Computed values

According to r2SCAN+U, La2CuPdO6 (P2_1/c, monoclinic) has a calculated minimum direct band gap of 1.20 eV.

At the r2SCAN meta-GGA level, Li4Au2InAl (P-4m2, tetragonal) shows an ε2^inter(3 eV) of 1.7 and an ε2^inter(5 eV) of 6.7.

At the r2SCAN+rVV10 level, GeClF (P1, triclinic) shows an energy above hull (E_hull) of 33 meV per atom, a cohesive energy of the solid of 3.65 eV atom⁻¹ and a density of 3.28 g/cm^3.

At the r2SCAN meta-GGA level, Ru2PdPt8 (C2/m, monoclinic) shows an average volume of ruthenium atoms by Bader partitioning of 13.0 Å^3, an average volume of palladium atoms by Bader partitioning of 13.7 Å^3 and an average volume of platinum atoms by Bader partitioning of 15.6 Å^3.

According to r2SCAN meta-GGA, Ag4Se (I4/m) has a reflectance dip wavelength of 540 nm and a reflectivity at the dip of 43 %.

At the r2SCAN+rVV10 level, LiPb2BiSe4 (P2/m, monoclinic) shows a shortest Li–Se bond length of 2.81 Å, a shortest Bi–Se bond length of 2.91 Å and a shortest Pb–Se bond length of 3.00 Å.

According to r2SCAN meta-GGA, ThAl4C4 (I4/m) has a C11 of 330 GPa, a C12 of 91.9 GPa, a C13 of 76.9 GPa, a C33 of 399 GPa, a C44 of 102 GPa and a C66 of 99.9 GPa.

At the r2SCAN meta-GGA level, Ir2CuAl8 (Immm, orthorhombic) shows an ε2^inter(3 eV) of 17 and an ε2^inter(5 eV) of 13.

At the r2SCAN meta-GGA level, Na3Sc2RhO6 (C2/m) shows a Vzz(Sc) of 1.89 ×10²¹ V/m², a (Vxx − Vyy)/Vzz at the Sc site of 0.03, a magnitude of e²qQ/h at the Sc site of 10.0 MHz, a frequency of the uppermost Sc NQR line of 2.15 MHz, a Vzz(Rh) of -3.99 ×10²¹ V/m² and a (Vxx − Vyy)/Vzz at the Rh site of 0.03.

At the r2SCAN meta-GGA level, PtInGe (C2/m, monoclinic) shows a C11 of 230 GPa, a C12 of 99.6 GPa, a C13 of 72.7 GPa, a C22 of 144 GPa, a C23 of 84.2 GPa and a C33 of 155 GPa.

According to r2SCAN meta-GGA, Y2PdCu (P2_1/m, monoclinic) has a C11 of 114 GPa, a C12 of 69.9 GPa, a C13 of 60.1 GPa, a C22 of 112 GPa, a C23 of 66.8 GPa and a C33 of 101 GPa.

At the r2SCAN+rVV10 level, RbOH·3H2O (P2_1/c, monoclinic) shows an energy above hull (E_hull) of 5 meV per atom, a cohesive energy of the solid of 3.59 eV atom⁻¹ and a density of 2.27 g/cm^3.

At the r2SCAN shifted to the HSE06 gap level, Na3Y3ZrS8 (R-3m, rhombohedral) shows a n∞ of 2.27, a high-frequency dielectric constant of 5.17, a real part of the complex refractive index at 589 nm of 2.41, a birefringence in the long-wavelength limit of 0.162, a Δn(589 nm) of 0.210 and an Abbe coefficient of 11.

According to r2SCAN meta-GGA, Sc6Ge2AsTe3 (C2/m, monoclinic) has a N(EF) of 0.24 per eV per atom.

At the r2SCAN+rVV10 level, Cs2CuCrSe4 (Fddd, orthorhombic) shows a plasma frequency of 1.06 eV, a vF,rms of 1.54 ×10⁵ m/s, a ρλ of 83.1 ×10⁻¹⁶ Ω m², a minimum plasma frequency of 0.42 eV, a maximum Drude plasma frequency of 1.68 eV and a best-axis ρλ of 38.2 ×10⁻¹⁶ Ω m².

According to r2SCAN+U, MnFe3Nb8O24 (P1) has a m*_DOS (electrons) of 3.9 m_e, a 300 K effective density of conduction-band states NC of 1.9e+20 per cm³, a gap to the next-higher conduction band in the same spin channel of 0.00 eV, an exchange splitting between the conduction band minima of the two spin channels of 0.11 eV, a hole effective mass of 33 m_e and an effective hole mass for density of states calculations of 8.7 m_e.

At the r2SCAN+rVV10 level, AgSbSe2 (Cm, monoclinic) shows a N(EF) of 0.023 per eV per atom.

According to r2SCAN meta-GGA, BaSrCuSi3 (Fmmm) has an average volume of barium atoms by Bader partitioning of 26.6 Å^3, an average volume of strontium atoms by Bader partitioning of 20.2 Å^3, an average volume of copper atoms by Bader partitioning of 20.0 Å^3 and an average volume of silicon atoms by Bader partitioning of 25.7 Å^3.

According to r2SCAN meta-GGA, Dy3Cu4Si4 (Immm, orthorhombic) has an ε′(633 nm) of 5.6 and an Im(ε) at 633 nm of 19.

According to r2SCAN+rVV10, PbCd3Cl8 (R-3m, rhombohedral) has a normalized first moment of the occupied Cl 3p projected density of states about the VBM of -2.08 eV.

At the r2SCAN meta-GGA level, Pt2AuZn5 (I4/mmm, tetragonal) shows a ρ × λ (worst axis) of 12.0 ×10⁻¹⁶ Ω m².

At the r2SCAN+rVV10 level, KNaAgCl3 (P2_1/m, monoclinic) shows a m*_DOS (electrons) of 0.63 m_e, a 300 K effective density of conduction-band states NC of 1.3e+19 per cm³, an energy separation to the next conduction band of 2.28 eV, a hole effective mass of 3.7 m_e, an effective hole mass for density of states calculations of 6.0 m_e and an effective density of states in the valence band at 300 K of 3.7e+20 per cm³.

According to r2SCAN+U, Ba2PaWO6 (Fm-3m, cubic) has an E_form of -3.18 eV atom⁻¹.

At the r2SCAN meta-GGA level, La8RuAl2 (C2/m, monoclinic) shows an unscreened free-electron (Drude) plasma energy of 2.35 eV, a lowest of the three principal unscreened plasma energies of 2.01 eV, a lowest plasmon energy of 11.18 eV, a plasmonic figure of merit −ε′/ε″ at 633 nm of 0.15, a solar absorptivity of the opaque material of 37 % and a VLT (10 nm film) of 17 %.